Calculated properties

ilmenite-type CuVO3 in R-3 by r2SCAN+U+rVV10 => total magnetic moment per atom 0.00 Bohr magnetons per atom
TcRe2O7 in I-4m2, tetragonal by DFT (r2SCAN) => total magnetic moment per atom 0.11 Bohr magnetons per atom
FePO4 in P-42c, tetragonal by r2SCAN+U => total magnetic moment per atom 0.00 Bohr magnetons per atom
CuSc2O6Te in P21/c, monoclinic by r2SCAN+rVV10 => total magnetic moment per atom 0.00 Bohr magnetons per atom
TaZr3N4 in Pm-3m, cubic by DFT (r2SCAN) => total magnetic moment per atom 0.00 Bohr magnetons per atom
LaRhO3 in Pnma by r2SCAN+rVV10 => total magnetic moment per atom 0.00 Bohr magnetons per atom
GaCo4 in R-3m, rhombohedral by DFT (r2SCAN) => total magnetic moment per atom 1.42 Bohr magnetons per atom
TiScMnO5 in P21, monoclinic by r2SCAN+U => total magnetic moment per atom 0.00 Bohr magnetons per atom
Al2Ge in I4/mmm, tetragonal by DFT (r2SCAN) => total magnetic moment per atom 0.00 Bohr magnetons per atom
Pt5CrNb in Amm2, orthorhombic by DFT (r2SCAN) => total magnetic moment per atom 0.03 Bohr magnetons per atom
ScZn3N3 in Pnma, orthorhombic by DFT (r2SCAN) => total magnetic moment per atom 0.00 Bohr magnetons per atom
HgAg5Ti in P4/mmm, tetragonal by DFT (r2SCAN) => total magnetic moment per atom 0.00 Bohr magnetons per atom
MnGeTeO6 in P6322 by r2SCAN+U+rVV10 => total magnetic moment per atom 0.00 Bohr magnetons per atom
AgMn5Ge4 in P4/nmm, tetragonal by DFT (r2SCAN) (remark: the magnetic order is undecided) => total magnetic moment per atom 0.00 Bohr magnetons per atom
AgPt3Ti2 in Pbcm, orthorhombic by DFT (r2SCAN) => total magnetic moment per atom 0.00 Bohr magnetons per atom
Pt3Sc2Si2 in Pbam, orthorhombic by DFT (r2SCAN) => total magnetic moment per atom 0.00 Bohr magnetons per atom
MnSc2HfSe6 in R3 by r2SCAN+rVV10 => total magnetic moment per atom 0.00 Bohr magnetons per atom
Cr2Ge in I4/mcm, tetragonal by DFT (r2SCAN) => total magnetic moment per atom 0.00 Bohr magnetons per atom
Ca3LaMnBi5 in Pmm2 by DFT (r2SCAN) => total magnetic moment per atom 0.02 Bohr magnetons per atom
Ag2ScSbO5 in Pnna by r2SCAN+rVV10 => total magnetic moment per atom 0.00 Bohr magnetons per atom
TiIn2Sn in Cmce by DFT (r2SCAN) => total magnetic moment per atom 0.00 Bohr magnetons per atom
CuCoS4C4N4 in P2/m, monoclinic by r2SCAN+rVV10 (remark: the magnetic order is undecided) => total magnetic moment per atom 0.14 Bohr magnetons per atom
TiCo3S5 in C2/m, monoclinic by r2SCAN+rVV10 => total magnetic moment per atom 0.00 Bohr magnetons per atom
GaWSi in C2, monoclinic by DFT (r2SCAN) => total magnetic moment per atom 0.00 Bohr magnetons per atom